Computed values

1. c-elemental silicon, tellurium–indium complex (Te_Si–In_Si), charge 0, spin 1/2, about C3v symmetry, nucleus: Si with 4 Si at 2.35 to 2.36 Å, 3.63 Å from the atom with the most spin, mean of 6 alike: r²SCAN on HSE06 geometries (remark: the cell is far too small for this state) atomic spin population (Voronoi partitioning) 0.011 electrons
2. A-lanthanum sesquioxide, substitutional scandium impurity at the lanthanum site, charge +1, spin 1/2, about Cs symmetry, nucleus: La with 7 O at 2.30 to 2.74 Å, 2.74 Å from the atom with the most spin: DD-PBE0 on HSE06 geometries atomic spin population (Voronoi partitioning) 0.008 electrons
3. zinc-blende gallium monophosphide in No. 216, silicon–silicon complex (Si_Ga–Si_Ga), charge +1, spin 1/2, about C2v symmetry, nucleus: P with 1 Si at 2.27 Å and 3 Ga at 2.37 to 2.39 Å, 2.27 Å from the atom with the most spin, mean of 2 alike: DFT-HSE06 atomic spin population (Voronoi partitioning) 0.074 electrons, integrated s spin density inside the atomic PAW sphere 0.012 electrons, integrated p spin density inside the atomic PAW sphere 0.018 electrons, d-projected spin magnetization within the atom's PAW sphere 0.007 electrons
4. wurtzite aluminium nitride in No. 186, yttrium–carbon complex (Y_Al–C_N), charge 0, spin 1/2, about C3v symmetry, nucleus: Y with 4 N at 2.16 to 2.98 Å and 1 C at 2.22 Å, part of the defect, 2.22 Å from the atom with the most spin: r²SCAN on HSE06 geometries atomic spin population (Voronoi partitioning) 0.105 electrons